At the r²SCAN level, TiAl (space group P4/mmm) (L10 structure, in shear on (001) along [100], other stresses relaxed) (remark: run without spin, though a magnetic state lies lower at the highest stress; past the first instability in r2SCAN) shows a distance between the Ti-Al neighbours that the load stretches most (at 21% shear strain) of 3.288 Å, a distance between the Ti-Al neighbours that the load stretches most (at 22% shear strain) of 3.319 Å, a distance between the Ti-Al neighbours that the load stretches most (at 22.8% shear strain) of 3.343 Å and a distance between the Ti-Al neighbours that the load stretches most (at 23.6% shear strain) of 3.375 Å.

According to rev-vdW-DF2//r2SCAN+rVV10, the removal of one surface atom as H2O(g) on initially bare tetragonal SrTiO3(001), SrO-ended, after adsorbing 5.0 HBr per nm² (1.21 nm² cell) (remark: not checked against measurements; a rebuilt layer, which a real surface needn't reach; an upper bound) has a removal energy (at the easiest site found, with any ligands taken from the surface) of 1.78 eV.

According to r2SCAN ΔSCF on r2SCAN+rVV10 geometries, an N atom (bonded to 2 C and Hf; one of 2 alike) of intact adsorbed Hf(NMe2)4 on hydroxylated monoclinic HfO2(001), with 7.6 bridging OH per nm² (coverage 0.95 per nm²) (remark: not checked against measurements; at best metastable, as a reacted form is lower) has a core-level N 1s binding-energy shift (relative to N bonded to 2 C and Hf in gaseous Hf(NMe2)4) of -0.30 eV, an initial-state part of the N 1s shift (relative to N bonded to 2 C and Hf in gaseous Hf(NMe2)4) of 0.60 eV and a final-state (screening) part of the N 1s shift (relative to N bonded to 2 C and Hf in gaseous Hf(NMe2)4) of -0.90 eV.

At the DD-PBE0 on HSE06 geometries level, a nearest-neighbor Sr_Hf–H_i pair in HfZrO4 (HZO) (space group Pc) (polar orthorhombic phase, Hf and Zr in alternate (001) planes, charge 0, spin 1/2, about C1 symmetry, nucleus: Zr with 7 O at 2.02 to 2.31 Å, 2.1 Å from the atom with the most spin) (remark: this charge is never the stable one) shows a quadrupole coupling eQVzz/h of ⁹¹Zr of -20.1 MHz and a net spin on the atom (in its Voronoi cell) of -0.012 electrons.

According to LDA, zb Al0.75Sc0.25N with 2.08% anion substitution by As (stress-free, one quasi-random Al36Sc12N47As cell) (remark: not checked against measurements) has a lattice constant a of 4.481 Å.

At the r²SCAN level, monoclinic ZrO2 (P21/c) with uncompensated O vacancies on 3.12% of O sites (clamped to the polar phase's (001) plane at -2% biaxial strain, in its own lowest orientation, Zr32O62 cell) (remark: not checked against measurements) shows an energy relative to the polar Pca21 film of -35.6 meV per formula unit.

At the PBEsol on HSE06 geometries level, a nearest-neighbor N_P–V_Ga pair in zinc-blende gallium phosphide (space group F-43m) (charge -2, spin 1/2, about C1 symmetry, nucleus: Ga with 4 P at 2.34 to 2.38 Å, 2.34 Å from the atom with the most spin) shows a net spin on the atom (in its Voronoi cell) of 0.009 electrons.

At the HISS + transition-state theory with a kT/h prefactor level, an N DB with two Si back bonds and one Ga back bond near the Si3N4/Al0.25Ga0.75N interfaces on the polar faces (1.4 Å into the amorphous Si3N4 from interface 1, the metal face, (0001), of Al0.25Ga0.75N against Si3N4, total charge 0, reaction: N-H → bare N + H on a nearby anion) (remark: one path at one site in one model; a route with other bond changes is lower; not checked against measurements) shows a log10 of the zero-point-corrected forward rate per second (at 125 °C) of -4.1, a log10 of the zero-point-corrected forward rate per second (at 400 °C) of 3.1, a log10 of the zero-point-corrected reverse rate per second (at 125 °C) of 8.5 and a log10 of the zero-point-corrected reverse rate per second (at 400 °C) of 10.6.

According to PBEsol ΔSCF on r2SCAN+rVV10 geometries, a C atom (in C4H10N; bonded to 3 H and C; one of 2 alike) of the adsorbed product of the step SiH2(NEt2)2 → SiH2(NEt2)* + NEt2* on Ge(100)-p(2×2) (clean, buckled dimers) (coverage 0.78 per nm²) (remark: not checked against measurements; the product may have lower forms) has a core-level C 1s binding-energy shift (relative to C bonded to 3 H and C in gaseous SiH2(NEt2)2) of -0.60 eV.

According to rev-vdW-DF2, adsorbed Al(C2H5)F2 on Al-terminated Ni2Al3(10-11) has a shortest bond from adsorbate Al to surface Al of 2.54 Å, a shortest bond from adsorbate F to surface Al of 1.87 Å, a Al-C bond length within the adsorbate of 1.96 Å, a C-C bond length within the adsorbate of 1.54 Å and a Al-F bond length within the adsorbate of 1.88 Å.

According to r2SCAN + T-matrix, the point defect N_i in zinc-blende GeSi (ordered model, charge +1) (remark: not checked against measurements; rough, as its electronic state depends on the k-points; the real, disordered material conducts heat much less well) has a lowest resonant phonon-scattering frequency (sharp or broad, from the scattering phase shifts) of 1.7 THz.

At the r2SCAN-D4//rev-vdW-DF2 level, the sublimation Mg2(NiPr2)2(tBu)2(s) → Mg2(NiPr2)2(tBu)2(g) (molecular crystal, space group P21/c, 4 formula units per primitive cell) (remark: the same calculation in rev-vdW-DF2 missed its lab check on differences between like compounds) shows a static sublimation energy (no vibrations) of 119.4 kJ/mol, a sublimation enthalpy at 298 K (estimated as the static energy minus 2RT) of 114.5 kJ/mol and a D4 dispersion part of the static sublimation energy of 80.4 kJ/mol.

At the r²SCAN level, Cu at the Σ9 (114)[1-10] symmetric tilt grain boundary in fcc Ir (substituting for Ir 2.7 Å from the boundary plane, one solute atom per 1.25 nm²) (remark: this method missed its lab check) shows a segregation energy from a substitutional site in bulk Ir (negative if bound) of -0.42 eV.

According to r²SCAN, a Zn atom (bonded to 3 O; to 4 O without the defect; 1.64 Å from the defect) at an O vacancy (charge 0; the missing O was bonded to 1 In, 1 Ga and 1 Zn; nearest metals Ga at 1.6 Å, Zn at 1.6 Å, In at 1.9 Å, Ga at 3.5 Å and Ga at 3.6 Å) in a-InGaZnO4 (cooling rate 3 K/ps) (remark: such values missed their lab check; a learned potential made the glass) has a quadrupole coupling C_Q of ⁶⁷Zn of -10.4 MHz and a field-gradient asymmetry η of 0.39.

At the optB88-vdW//rev-vdW-DF2 level, Si3H8 adsorbed on the mixed cobalt/silicon-terminated (100) face of CoSi already covered with 8.5 chlorine atoms per square nanometer (1.17 nm² cell) (remark: the same calculation in rev-vdW-DF2 missed its lab check on clean surfaces; the surface itself rearranges; it may split as it lands; an adsorbate has partly split; an adsorbed state may be short-lived; it binds differently on the clean surface) shows a change in adsorption energy from the clean surface (positive if weaker) of 2.59 eV.

According to rev-vdW-DF2, adsorbed Mo[N(CH3)2]4 on the silicon-terminated (110) surface of Mo5Si3 (remark: this method missed its lab check; some starts fell apart, so it may be short-lived) has an adsorption energy (negative if bound) of -2.48 eV and a formation energy (against Mo(s), CH4(g), NH3(g) and H2(g)) of 6.72 eV.